DFT results

Within RPBE-D3(0) on r2SCAN+rVV10 geometries, one Ne atom on free-standing monolayer 1H-MoS2 with two S vacancies, one in each face and as close as they can be (remark: r2SCAN+rVV10 missed its lab check on the few such cases measured; bonds of the sheet break open; assumes that the spin changes freely; partly strain, at r2SCAN+rVV10's lattice constant) is found to have a permeation barrier height E(TS) − E(physisorbed) of 6.92 eV.